{"formula": "amorphous Hf-Al-O-N (cation ratio Hf:Al = 64:36, N/(N+O) = 0.47)", "xc": "r2SCAN+rVV10", "remark": "a learned potential made the glass", "harmonic cV at 100 K [J/g·K]": 0.119, "harmonic cV at 150 K [J/g·K]": 0.180, "harmonic cV at 200 K [J/g·K]": 0.231, "harmonic cV at 250 K [J/g·K]": 0.272, "harmonic cV at 300 K [J/g·K]": 0.303, "harmonic cV at 400 K [J/g·K]": 0.344}
{"formula": "amorphous Ti–Mo–W–Si (58 at.% Ti, 24 at.% Mo, 6 at.% W and 12 at.% Si)", "xc": "r²SCAN", "remark": "a learned potential made the glass", "harmonic cV at 500 K [J/g·K]": 0.371, "harmonic cV at 600 K [J/g·K]": 0.374}